First-principles data

amorphous In-Ga oxide (In:Ga = 1:5), In atom (bonded to 6 O; 2.56 Å from the defect) at interstitial H (charge +1; as a hydroxyl; nearest metals Ga at 2.2 Å, Ga at 2.5 Å, In at 2.6 Å, Ga at 2.8 Å and Ga at 3.0 Å); r²SCAN (remark: not checked against measurements; a learned potential made the glass; without the cell's charged background, about 0.2 eV higher per unit of positive charge; with the core hole its sign may differ); initial-state In 1s binding-energy shift (relative to its element's mean in the defect-free film) -0.21 eV; initial-state In 1s binding-energy shift (relative to the same atom without the defect) 0.16 eV
amorphous In-Ga-Zn-O (In:Ga:Zn = 1:1:2), In atom (bonded to 5 O and 1 H; to 6 O without the defect; 1.91 Å from the defect) at an O vacancy holding two H (charge 0; as two H on metals; the missing O was bonded to 2 In and 2 Zn; nearest metals Zn at 1.8 Å, In at 2.2 Å, In at 2.4 Å, Zn at 2.6 Å and Ga at 3.3 Å); r²SCAN (remark: not checked against measurements; a learned potential made the glass; with the core hole its sign may differ); initial-state In 1s binding-energy shift (relative to its element's mean in the defect-free film) 0.45 eV; initial-state In 1s binding-energy shift (relative to the same atom without the defect) 0.28 eV